Simulation summary

gaseous PH2Br (name: bromophosphine) was studied in CCSD(T)//ωB97X-D3(BJ) (remark: not checked against measurements), where its adiabatic IE equals 9.54 eV, its adiabatic electron affinity (AEA) equals 0.94 eV and its vertical photodetachment energy of the anion equals 2.36 eV.
Within ωB97M-V//ωB97X-D3(BJ), gaseous FeH(CO)2 (name: dicarbonylhydridoiron) (remark: not checked against measurements; a ground state's spin is unsure; a structure keeps a stray imaginary mode) is found to have an adiabatic IE of 7.32 eV.
gaseous BF3(NCMe) (name: (acetonitrile)trifluoroboron) was studied in PBE0-D3(BJ)//ωB97X-D3(BJ) (remark: not checked against measurements), where its IE_ad (cation made up of loosely associated fragments) equals 11.85 eV, its adiabatic electron affinity (AEA) equals 0.80 eV and its vertical photodetachment energy of the anion equals 2.63 eV.
gaseous Pt(CO)4 (name: tetracarbonylplatinum) was studied in ωB97M-V//ωB97X-D3(BJ), where its adiabatic IE equals 8.25 eV.
gaseous SiMe2(acac) (name: (acetylacetonato)dimethylsilicon) was studied in ωB97M-V//ωB97X-D3(BJ) (remark: not checked against measurements), where its adiabatic IE equals 5.40 eV.
Within CCSD(T)//ωB97X-D3(BJ), gaseous OPh (name: phenoxyl radical) is found to have an adiabatic IE of 8.53 eV and an adiabatic electron affinity (AEA) of 2.28 eV.
gaseous Co(CO)2(NH3) (name: amminedicarbonylcobalt) was studied in ωB97M-V//ωB97X-D3(BJ) (remark: not checked against measurements), where its adiabatic IE equals 5.59 eV.
Within ωB97M-V//ωB97X-D3(BJ), gaseous Ti(MeCp)F2 (name: difluoro(methylcyclopentadienyl)titanium) (remark: not checked against measurements) is found to have an adiabatic IE of 7.67 eV.